First-principles data

compound, symmetry, system, method, remark, result
zirconium carbide (ZrC), "Fm-3m, No. 225", "Os diffusing by the vacancy mechanism, on the C sublattice, in a pair with one C vacancy", DFT (r2SCAN), -, "net atomic charge of Os from Bader analysis, lowest-energy state -1.66 e; m_Os, lowest-energy state 0 Bohr magnetons; relaxation volume Ω_rel of the lowest-energy state 17.2 Å3; closest Os-Zr contact in the lowest-energy structure 2.40 Å; closest Os-C contact in the lowest-energy structure 2.77 Å"
C1 N1 Ti2, "I41/amd, No. 141", "Os substituting for C (OsC), chemically ordered alloy", DFT (r2SCAN), -, Bader charge on Os -1.34 e; μ(Os) 0 Bohr magnetons; relaxation volume 15.2 Å3; d_min(Os-Ti) 2.31 Å
ruthenium aluminide (RuAl), "Pm-3m, No. 221", "Os diffusing by the vacancy mechanism, on the Al sublattice, in a pair with one Al vacancy", DFT (r2SCAN), in the lowest pair an atom of Ru has filled the Al vacancy and left its own site empty, "net atomic charge of Os from Bader analysis, lowest-energy state -0.27 e; m_Os, lowest-energy state 0.02 Bohr magnetons; relaxation volume Ω_rel of the lowest-energy state -0.9 Å3; closest Os-Ru contact in the lowest-energy structure 2.52 Å; closest Os-Al contact in the lowest-energy structure 2.89 Å"